1. a shorted capacitor of polar (Pca21) Hf0.5Zr0.5O2 (001) between Ti-ended TiN(111) electrodes, 8 cation planes thick, ordered alloy, rock-salt TiN strained to fit the film, abrupt single-domain model, polarization counted from cubic fluorite, with La in place of all the outermost cations and 1/2 O removed for each outermost cation at its top interface, polarized away from the top interface: LDA on r2SCAN+rVV10 geometries (remark: the same calculation in HSE06 missed its lab check; the film became distorted at an interface) electron barrier (interface that the polarization points away from) 1.54 eV, electron barrier (interface that the polarization points toward) 0.23 eV, hole barrier (interface that the polarization points away from) 2.43 eV, hole barrier (interface that the polarization points toward) 3.74 eV
2. short-circuited HfN(111)/ZnO(0001)/HfN(111) capacitor with a wurtzite film and N-terminated electrodes, monodomain ferroelectric 8 cation layers thick, rocksalt-structured HfN strained to be commensurate with it, sharp interfaces: LDA on r2SCAN+rVV10 geometries (remark: the same calculation in HSE06 missed its lab check; an electrode reconstructed; sensitive to the k-mesh; carriers spilled into the film in r2SCAN+rVV10, so barriers and fields reflect a pinned band edge, not the interface) electron barrier (interface that the polarization points away from) -1.29 eV, electron barrier (interface that the polarization points toward) -0.45 eV, hole barrier (interface that the polarization points away from) 2.04 eV, hole barrier (interface that the polarization points toward) 1.20 eV
3. shorted MIM capacitor with a wurtzite AlN(0001) dielectric and Pt(111) electrodes, 8 cation planes thick, fcc Pt strained to fit the film, abrupt single-domain model, with 2/3 N added for each outermost cation at its top interface, polarized away from the top interface: HSE06 band edges on the r2SCAN+rVV10 line-up (remark: this method missed its lab check; an electrode reconstructed) electron barrier (interface that the polarization points away from) 3.84 eV, electron barrier (interface that the polarization points toward) 3.59 eV, hole barrier (interface that the polarization points away from) 1.82 eV, hole barrier (interface that the polarization points toward) 2.07 eV
4. shorted MIM capacitor with a wurtzite Al₀.₆₇Sc₀.₃₃N(0001) dielectric and Pt(111) electrodes, 8 cation planes thick, ordered alloy with zigzag chains of the rarer cation, fcc Pt strained to fit the film, abrupt single-domain model, with Hf in place of all the outermost cations at its top interface, polarized toward the top interface: HSE06 band edges on the r2SCAN+rVV10 line-up (remark: this method missed its lab check) electron barrier (interface that the polarization points away from) 1.93 eV, electron barrier (interface that the polarization points toward) 1.34 eV, hole barrier (interface that the polarization points away from) 2.02 eV, hole barrier (interface that the polarization points toward) 2.61 eV
5. a shorted capacitor of wurtzite Al0.86Sc0.14N (0001) between N-ended TaN(111) electrodes, 8 cation planes thick, ordered alloy with zigzag chains of the rarer cation, rock-salt TaN strained to fit the film, abrupt single-domain model: PBEsol with a finer k-mesh on r2SCAN+rVV10 geometries (remark: the same calculation in HSE06 missed its lab check; an electrode reconstructed) electron barrier (interface that the polarization points away from) 2.07 eV, electron barrier (interface that the polarization points toward) 2.01 eV, hole barrier (interface that the polarization points away from) 1.29 eV, hole barrier (interface that the polarization points toward) 1.35 eV
6. short-circuited VN(111)/Al₀.₈₆B₀.₁₄N(0001)/VN(111) capacitor with a wurtzite film and N-terminated electrodes, single-domain film 8 cation planes thick, less abundant cation ordered in zigzag chains, VN in the rock-salt structure strained to match the film: spin-polarized r2SCAN+rVV10 on geometries relaxed without spin (remark: the same calculation in HSE06 missed its lab check; an electrode reconstructed; an interface reacted; sensitive to spin) electron barrier (interface that the polarization points away from) 3.95 eV, electron barrier (interface that the polarization points toward) 3.70 eV, hole barrier (interface that the polarization points away from) 1.18 eV, hole barrier (interface that the polarization points toward) 1.43 eV
7. short-circuited Ru(0001)/Hf₀.₅Zr₀.₅O₂(111)/Ru(0001) capacitor with a polar Pca2_1 film, film of 6 cation layers, cation-ordered alloy, lattice-matched hcp Ru, sharp interfaces and one domain, cubic fluorite as the P = 0 reference, first metal plane of the top electrode made of Mo, P up, toward the top interface: TASK on r2SCAN+rVV10 geometries (remark: the same calculation in HSE06 missed its lab check) electron barrier (interface that the polarization points away from) 2.12 eV, electron barrier (interface that the polarization points toward) 1.58 eV, hole barrier (interface that the polarization points away from) 3.20 eV, hole barrier (interface that the polarization points toward) 3.74 eV
8. (001)-oriented polar orthorhombic ZrO₂ (space group Pca2_1) between short-circuited titanium-terminated TiN(111) electrodes, 8 cation planes thick, rock-salt TiN strained to fit the film, abrupt single-domain model, polarization counted from cubic fluorite, with 1/2 O removed for each outermost cation at its top interface, polarized toward the top interface: r2SCAN+rVV10 (remark: the same calculation in HSE06 missed its lab check; a band edge is near the Fermi level in r2SCAN+rVV10, so carriers may spill into the film; electrons in the film probably pin an interface's barrier) electron barrier (interface that the polarization points away from) 0.87 eV, electron barrier (interface that the polarization points toward) 0.23 eV, hole barrier (interface that the polarization points away from) 3.56 eV, hole barrier (interface that the polarization points toward) 4.20 eV
9. a shorted capacitor of polar (Pca21) Hf0.5Zr0.5O2 (001) between Si-ended CoSi2(001) electrodes, 8 cation planes thick, ordered alloy, fluorite-type CoSi2 strained to fit the film, abrupt single-domain model, polarization counted from cubic fluorite, with 1/2 O removed and 1/2 F added for each outermost cation at its top interface, polarized away from the top interface: r2SCAN+rVV10 (remark: the same calculation in HSE06 missed its lab check; the electrode is strained by up to 5.1%) electron barrier (interface that the polarization points away from) 1.19 eV, electron barrier (interface that the polarization points toward) 1.50 eV, hole barrier (interface that the polarization points away from) 3.41 eV, hole barrier (interface that the polarization points toward) 3.09 eV
10. short-circuited W(110)/ZrO₂(001)/W(110) capacitor with a polar Pca2_1 film, 8 cation planes thick, bcc W strained to fit the film, abrupt single-domain model, polarization counted from cubic fluorite, with 1/2 F added for each outermost cation at its top interface, polarized toward the top interface: HSE06 band edges on the r2SCAN+rVV10 line-up (remark: this method missed its lab check) electron barrier (interface that the polarization points away from) 1.99 eV, electron barrier (interface that the polarization points toward) 2.15 eV, hole barrier (interface that the polarization points away from) 3.56 eV, hole barrier (interface that the polarization points toward) 3.40 eV
11. a shorted capacitor of tetragonal (P4mm) KNbO3 (001) between Rh-ended RhAl(001) electrodes, 16 cation planes thick, ending in NbO2 below and KO above, CsCl-type RhAl strained to fit the film, abrupt single-domain model, polarized toward the top interface: RPBE on r2SCAN+rVV10 geometries (remark: the same calculation in HSE06 missed its lab check; the electrode is strained by up to 5.6%; sensitive to the k-mesh; carriers spilled into the film in r2SCAN+rVV10, so barriers and fields reflect a pinned band edge, not the interface) electron barrier (interface that the polarization points away from) -0.08 eV, electron barrier (interface that the polarization points toward) -0.25 eV, hole barrier (interface that the polarization points away from) 1.72 eV, hole barrier (interface that the polarization points toward) 1.89 eV
12. shorted metal/ferroelectric/metal capacitor with a tetragonal PbTiO₃ (001) film (space group P4mm) between a SrO-ended SrRuO₃(001) bottom contact and an Al(001) top contact, 17 cation planes ending in TiO₂, cubic perovskite SrRuO₃ and fcc Al electrodes coherently matched to the film, abrupt single-domain model, P pointing from the top interface toward the bottom after self-switching from the opposite polarity: TASK on r2SCAN+rVV10 geometries (remark: the same calculation in HSE06 missed its lab check; an electrode reconstructed; carriers spilled into the film in r2SCAN+rVV10, so barriers and fields reflect a pinned band edge, not the interface) electron barrier (interface that the polarization points away from) -0.14 eV, electron barrier (interface that the polarization points toward) -0.11 eV, hole barrier (interface that the polarization points away from) 2.64 eV, hole barrier (interface that the polarization points toward) 2.61 eV
13. short-circuited Mo(110)/ZrO₂(001)/Mo(110) capacitor with a polar Pca2_1 film, 8 cation planes thick, bcc Mo strained to fit the film, abrupt single-domain model, polarization counted from cubic fluorite, with 1/2 O removed and 1/2 F added for each outermost cation at its top interface, polarized away from the top interface: TASK on r2SCAN+rVV10 geometries (remark: the same calculation in HSE06 missed its lab check) electron barrier (interface that the polarization points away from) 1.65 eV, electron barrier (interface that the polarization points toward) 1.72 eV, hole barrier (interface that the polarization points away from) 3.47 eV, hole barrier (interface that the polarization points toward) 3.41 eV
14. capacitor stack at 0 V (film: wurtzite AlN (0001), both electrodes: Ru (0001)), 8 cation planes thick, hcp Ru strained to fit the film, abrupt single-domain model, with 1/3 N added for each outermost cation at its top interface, polarized toward the top interface: PBEsol on r2SCAN+rVV10 geometries (remark: the same calculation in HSE06 missed its lab check) electron barrier (interface that the polarization points away from) 2.58 eV, electron barrier (interface that the polarization points toward) 2.51 eV, hole barrier (interface that the polarization points away from) 1.64 eV, hole barrier (interface that the polarization points toward) 1.71 eV
15. shorted capacitor of monoclinic (P21/c) ZrO2 (001) between RuAl(110) electrodes, 8 cation planes thick, clamped to the polar phase's lattice, twofold axis a along the polar phase's long axis, CsCl-type RuAl strained to fit the film, abrupt single-domain model: LDA on r2SCAN+rVV10 geometries (remark: the same calculation in HSE06 missed its lab check) electron barrier (mean of both interfaces) 0.84 eV, hole barrier (mean of both interfaces) 2.75 eV
16. shorted capacitor of wurtzite AlN (0001) on Pt(111) and under Ti-ended TiN(111), 8 cation planes thick, fcc Pt and rock-salt TiN strained to fit the film, abrupt single-domain model, polarized away from the top interface: PBEsol on r2SCAN+rVV10 geometries (remark: the same calculation in HSE06 missed its lab check) electron barrier (interface that the polarization points away from) 1.83 eV, electron barrier (interface that the polarization points toward) 2.99 eV, hole barrier (interface that the polarization points away from) 2.43 eV, hole barrier (interface that the polarization points toward) 1.27 eV